Zr₂TiSn (P4/mmm, No. 123) by rMS-RPBEl => density of states within about 0.4 eV of the Fermi level 1.260 states/eV per atom
TaW3S5Se3 (Cm), neutral Se-on-W antisite (site 2 of 3), 24-atom cell by HSE06+D3(BJ) => density of states within about 0.4 eV of the Fermi level 0.106 states/eV per atom
Ti₂Mo₂C₃ (R-3m, No. 166), neutral Ti-site vacancy, 28-atom cell by HSEsol => density of states within about 0.4 eV of the Fermi level 0.241 states/eV per atom
Fe₃GaSi₂ (P6/mmm, No. 191), Co dopant on a Fe site, 5.56% Co by DFT (PBEsol) => density of states within about 0.4 eV of the Fermi level 0.632 states/eV per atom, spin polarisation near the Fermi level -53.59 %, net spin moment of the cell 23.16 μB, largest spin moment on one atom 1.489 μB
ZrFe4P2 (P42/mnm), O substituting for P, 1 in 8 by DFT (PBEsol) => density of states within about 0.4 eV of the Fermi level 1.017 states/eV per atom, spin polarisation near the Fermi level 2.60 %, net spin moment of the cell 4.817 μB, largest spin moment on one atom 1.001 μB
Cu2HgSnSe2Te2 (C2), In substituting for Sn, 16.7% In by DFT-LDA => density of states within about 0.4 eV of the Fermi level 0.282 states/eV per atom
Ta₁₁TiAl₃C₉ (Cm, No. 8), close pair by HSE06 hybrid DFT => density of states within about 0.4 eV of the Fermi level 0.237 states/eV per atom
CrHfCN (P3m1, No. 156) by r2SCAN+rVV10 => density of states within about 0.4 eV of the Fermi level 0.219 states/eV per atom, spin polarisation near the Fermi level 51.40 %, largest spin moment on one atom 2.571 μB